Calculated properties

Compound; Case; Method; Remark; net areal density of Nb atoms added per cycle at 300 °C [atoms/nm²]; net areal density of Si atoms added per cycle at 300 °C [atoms/nm²]; net areal density of Nb atoms added per cycle at 400 °C [atoms/nm²]; net areal density of Si atoms added per cycle at 400 °C [atoms/nm²]
thermal ALD of NbSi₂ on Si-terminated NbSi₂(101̄2) using Nb(N(CH₃)₂)5 followed by SiH₄; doses: 10 Pa for 2 s then 100 Pa for 10 s, with 5 s purges; a mean-field microkinetic model on rev-vdW-DF2 (worse than guessing on published processes); "this model missed its lab check; growth from the precursor alone may be false; the model has no sink for the precursor's carbon, so any that stays limits growth; saturation is unsure, as dense layers rebuild the surface; no growth of NbSi2, with solid SiC favoured; that may be false, as this functional puts deposition too far uphill; not yet steady"; 0.00; 0.0057; 0.013; 0.026